The (11-20) surface of SnGeSeTe (space group R3m, rhombohedral) (8.4 Å slab) was studied in HSEsol, where its ionisation energy equals 5.16 eV.
Within AM05, a 2D sheet of Bi2STeI2 (remark: doubtful) is found to have an ionisation energy of 6.02 eV.
Within HSE06, the (11-20) surface of ordered BaS0.25Se0.75 (space group R-3m, rhombohedral) (6.9 Å slab) is found to have an ionisation energy of 3.99 eV.
Within PBEsol, the (010) surface of RbSiH3 (space group P21/m) (13.4 Å film) is found to have an ionisation energy of 3.88 eV.
Within HISS, the (010) surface of HgCu2SiSSe3 (space group Cm, monoclinic) (12.0 Å slab) is found to have an ionisation energy of 6.52 eV.
Within rVV10, a sheet of Ga2TeSe (space group C2/m) (3 layers) is found to have an ionisation energy of 5.12 eV.
The (11-20) surface of CdTiTeO6 (space group P312) (10.3 Å film) was studied in HSE06, where its ionisation energy equals 8.55 eV.
The (010) surface of Cs2PdS2 (space group Cmc21) (12.5 Å film) was studied in PBEsol, where its ionisation energy equals 2.75 eV.
Within r2SCAN, the (100) surface of Zn2Hg2CdTe5 (space group I-4m2, tetragonal) (6.7 Å slab) is found to have an ionisation energy of 5.18 eV.
Within LDA, the (11-20) surface of NaBC (space group P63/mmc, hexagonal) (5.6 Å slab) is found to have an ionisation energy of 3.23 eV.
Within HSE12, a 2D sheet of ordered GeSe0.5Te0.5 (space group Pmc21, orthorhombic) (layer count 1) is found to have an ionisation energy of 4.61 eV.
The (100) surface of ordered Ga0.2Al0.8Sb (space group I-4m2, tetragonal) (6.5 Å slab) was studied in TASK, where its ionisation energy equals 5.07 eV.